Simulation summary

Compound	System	Method	Remark	Result
amorphous SiO$_{2}$ with an OH coverage of 4.1 nm⁻²	etch step (*O)3Si(OH) + HCl(g) → (*O)2SiCl(OH) + *OH (HCl breaking the Si-O back bond), at a site where one Si atom starts bonded to O at 1.60, O at 1.63, O at 1.64, O at 1.64 Å, 1.45 nm² cell	ωB97M-V//r²SCAN+rVV10 with a CCSD(T) cluster correction	not checked against measurements; one patch of a glass that a learned potential made; one site of one small amorphous model; the surface is metastable, as it has a lower form	reactant adsorption energy before reaction (negative means binding) -0.33 eV; product energy with respect to the separated reactants -0.43 eV
slab of Si(110) whose top-layer atoms are each capped with one H	etch step (*Si)(*SiH)2SiF + HF(g) → (*SiH)2SiF2 + *SiH (HF breaking the Si-Si back bond), 1.25 nm² cell	rev-vdW-DF2//r²SCAN+rVV10	not checked against measurements	E$_{ads}$ of the reactant (negative if bound) -0.27 eV; energy of reaction (infinitely separated reactants to product) -0.89 eV
Si0.5Ge0.5(100)-(2×1), with one F on each dimer atom	etch step (*Ge)2SiF2 + HF(g) → (*Ge)SiF3 + *GeH (HF breaking the Si-Ge back bond; once the site has reacted with 1 F2), at a site where one Si atom starts bonded to F at 1.58, F at 1.59, Ge at 2.37, Ge at 2.37 Å, 1.22 nm² cell	HSE06-D3(BJ)//r²SCAN+rVV10	not checked against measurements; one random arrangement of the alloy	reactant adsorption energy before reaction (negative means binding) -0.42 eV; product energy with respect to the separated reactants -0.87 eV
clean (0001) surface of Ru	reaction SiMe3(NMe2) → SiMe3* + NMe2* (dissociative adsorption), 1.01 nm² cell	rev-vdW-DF2//r²SCAN+rVV10	not checked against measurements	reactant adsorption energy (negative if bound) -1.10 eV; E$_{rxn}$ (product vs. separated reactants) -1.65 eV
(0001) surface of β-Si$_{3}$N$_{4}$ covered by 6.0 NH$_{2}$ and 6.0 NH per nm²	reaction N-SiH2(NEt2)* + H → N-SiH2(NEtCHMe)* + H2 (hydrogen abstraction by a radical; following N-H* + SiH2(NEt2)2 → N-SiH2(NEt2)* + HNEt2; the grafted Si is bonded to one NH of the surface), 1.50 nm² cell	ωB97M-V//r²SCAN+rVV10 with a CCSD(T) cluster correction	not checked against measurements	reactant adsorption energy (negative if bound) 0.20 eV; E$_{rxn}$ (separated products vs. separated reactants) -0.48 eV; energy change from separated reactants to products still adsorbed on the surface -0.52 eV; desorption energy E$_{des}$ (gaseous product) 0.04 eV
Ge(100) (2×1) dimer surface, one OH and one H per dimer, OH on the same-side atom of successive dimers	reaction O-H* + SiH2(NEt2)2 → O-SiH2(NEt2)* + HNEt2 (first ligand exchange), 1.28 nm² cell	RPBE//r²SCAN+rVV10	not checked against measurements	reactant adsorption energy (negative if bound) 0.49 eV; E$_{rxn}$ (separated products vs. separated reactants) -0.41 eV; E(separated products, best site found) − E(separated reactants) -0.43 eV; energy change from separated reactants to products still adsorbed on the surface -0.09 eV; desorption energy E$_{des}$ (gaseous product) -0.32 eV
fluorinated wurtzite ZnO(10-10), with 11.9 F per nm²	ligand transfer F* + TiCl4 → Cl* + TiFCl3, which hands Cl to a top Zn atom (originally bonded to 4 F and 1 O; already with 1 Cl in place of as many F), 1.34 nm² cell	HSE06-D3(BJ)//r²SCAN+rVV10	not checked against measurements; the surface is metastable, as it has a lower form	reactant adsorption energy before reaction (negative means binding) -0.75 eV; reaction energy at infinite separation of both reactants and products -0.69 eV; reaction energy with products still adsorbed, relative to the separated reactants -1.57 eV; desorption energy of the product molecule 0.87 eV
InF$_{3}$(01$\bar{1}$2) surface	ligand transfer F* + Sn(acac)2 → acac* + SnF(acac), which hands acac to a top In atom (originally bonded to 6 F), 1.17 nm² cell	r²SCAN+rVV10	not checked against measurements; crowded by its periodic images	reactant adsorption energy before reaction (negative means binding) -1.84 eV
OH-terminated 4H-SiC(0001) (one OH per surface Si atom)	etch step (*C)3Si(OH) + HBr(g) → (*C)2SiBr(OH) + *CH (HBr breaking the Si-C back bond), 0.98 nm² cell	HSE06-D3(BJ)//r²SCAN+rVV10	not checked against measurements; on the hexagonally stacked one of this polytype's two terraces	E$_{ads}$ of the reactant (negative if bound) -0.33 eV; energy of reaction (infinitely separated reactants to product) 2.97 eV
H-covered GaN(000$\bar{1}$) surface	reaction Mg(C5H5)2(g) + H* → MgC5H5* + C5H6(g) (exchange with a surface group; the molecule's C atom bonds to the surface group's H atom, and the rest of the molecule stays on the surface) at a surface N atom, H on three top atoms in four, 1.05 nm² cell	ωB97M-V//r²SCAN+rVV10	not checked against measurements	reactant adsorption energy (negative if bound) -0.97 eV; E$_{rxn}$ (separated products vs. separated reactants) -0.03 eV; energy change from separated reactants to products still adsorbed on the surface 0.21 eV
F-terminated α-Al$_{2}$O$_{3}$(0001) (15.3 F/nm²)	ligand transfer F* + Si(CH3)4 → CH3* + SiF(CH3)3, which hands CH3 to a top Al atom (originally bonded to 3 O and 3 F), 1.37 nm² cell	r²SCAN+rVV10	not checked against measurements	reactant adsorption energy before reaction (negative means binding) -0.27 eV; energy of the separated products relative to the separated reactants, in the most stable surface configuration found 1.32 eV
hydroxylated β-Ga2O3(010), with 5.8 terminal OH and 5.8 bridging OH per nm²	etch step *Ga + *OH + HF(g) → *Ga-F + H2O(g) (HF turning OH into H2O), 1.37 nm² cell	rev-vdW-DF2//r²SCAN+rVV10	not checked against measurements	E$_{ads}$ of the reactant (negative if bound) -0.86 eV; energy of reaction for infinitely separated reactants and products -0.06 eV; E(separated products) − E(separated reactants) at the best site found -0.39 eV; relative energy of the adsorbed product state (separated reactants = 0) -1.07 eV
clean ($\bar{1}$11)-oriented slab of monoclinic HfO$_{2}$	etch step CF3I(g) → CF3 (on 1 Hf and 1 O) + I (on 2 Hf) (CF3I breaking its C-I bond), 1.31 nm² cell	r²SCAN+rVV10	not checked against measurements	reactant adsorption energy before reaction (negative means binding) -0.75 eV; product energy with respect to the separated reactants -3.04 eV